| crystal | symmetry | case | theory | remark | result |
|---|---|---|---|---|---|
| BaCu2Se2(100) covered by Ta(110) | - | - | r2SCAN+rVV10 with HSE06 band edges | this method failed a lab check: a barrier's change between two metals on one substrate | n-type barrier height 1.11 eV; p-type barrier height 0.579 eV |
| P-3m1 Zr5Te6(10-11) on F-43m CdS(110) | - | - | r2SCAN+rVV10 | this method failed a lab check: work of separation | ideal work of separation 0.838 J/m² |
| Ga2AsP(100) [zincblende (110)] covered by Ac(110), lattice match 4 | - | - | r2SCAN+rVV10 with HSE06 band edges | this method failed a lab check: a barrier's change between two metals on one substrate | n-type barrier height 0.893 eV; p-type barrier height 0.866 eV |
| TiN(100)/KNbO3(010) junction | - | - | r2SCAN+rVV10 | - | shortest interatomic distance across the interface 1.89 Å; interfacial dipole shift -1.25 eV |
| RbCl(100)/BaS3(001) stack | - | - | r2SCAN+rVV10 with HSE06 band edges | - | Ev(film) - Ev(substrate) -1.02 eV; Ec(film) - Ec(substrate) 2.82 eV |
| platinum copper germanide (Pt6Cu5Ge) | Cmmm, orthorhombic | (112) face | r2SCAN | - | surface energy γ 1.8 J/m² |
| PrAlO3(01-12)/SrO(100) junction | - | - | r2SCAN+rVV10 | - | shortest interatomic distance across the interface 2.36 Å |
| junction between AlP and In0.3125Al0.5Ga0.1875P, pseudomorphic on AlP(001) | - | - | HSE06 + spin-orbit coupling | - | Ec(second layer) - Ec(first layer) 0.245 eV; Ev(first layer) - Ev(second layer) -0.427 eV; theoretical Eg(first layer) 2.25 eV; theoretical Eg(second layer) 2.07 eV |